First-principles data

chalcopyrite silver gallium sulfide by PET-OMAD-S (machine-learned potential) → energy of formation -0.5 eV per atom [measured: formation enthalpy -302.8 kJ/mol (298 K, EMF)]